Computed values

- a free-standing (001) film of 8 cation layers cut from polar orthorhombic (Pca21) Hf0.5Zr0.5O2, polar axis c, Hf and Zr in alternate planes, 1×2 cell, with 1 × (O²⁻ added on the positive face and O²⁻ taken off on the negative face) per 53 Å² cell: PBEsol on r2SCAN+rVV10 geometries (remark: not checked against measurements; rough, as the bare film leaves this phase) reaction energy per pair of charges placed on the surfaces, relative to the clean slab (negative if favourable) 1.522 eV
- unsupported 8-cation-layer (101) slab cleaved from ferroelectric o-ZrO2 (Pca21), polar axis ∥ c, biaxial strain ε = -3%, 1 × (OH⁻ on the +P face, H⁺ on the −P face) added per 35 Å² surface cell: PBEsol on r2SCAN+rVV10 geometries (remark: not checked against measurements; rough, as the bare film leaves this phase) H2O uptake energy of the bare film, normalised to the number of charge pairs placed on its faces (negative if favourable) -2.665 eV
- a free-standing (001) film of 6 cation layers cut from polar orthorhombic (Pca21) HfO2, polar axis c, with 1 HCl taken up on each face per 26 Å² cell, faces named by its polarization as cut: PBEsol on r2SCAN+rVV10 geometries (remark: not checked against measurements; the film left that phase as it relaxed, and what it became depends on the search; rough, as the bare film leaves this phase) adsorption energy per HCl relative to the bare film (negative if favorable) -1.961 eV